First-principles data

[r²SCAN+U] orthorhombic LiNi3O4 [Cmmm]: volumetric mass density = 5.82 g/cm³, energy relative to the most stable decomposition products = 15 meV per atom, D(EF) = 0.06 per eV per atom
[DFT (r2SCAN)] tetragonal BaNiZnP4 [I-4m2]: cell volume per atom = 19.0 Å3/atom